With HSE06 hybrid DFT, we obtain for a Cl_O-Ga_Zr pair in monoclinic ZrO2 (charge +1, spin 1/2, on the O site with 3 Zr at a mean 2.09 Å, about C1 symmetry, nucleus: Zr with 7 O at 2.06 to 2.37 Å, 2.11 Å from the atom with the most spin) (remark: this charge is never the stable one; the isotropic part is numerically unsure by about 3 MHz; the isotropic part lacks core polarization) an A(⁹¹Zr) principal value (smallest in magnitude) of 9.16 MHz, a ⁹¹Zr principal hyperfine coupling constant of intermediate magnitude of 9.94 MHz and a ⁹¹Zr principal hyperfine coupling constant of largest magnitude of 11.1 MHz.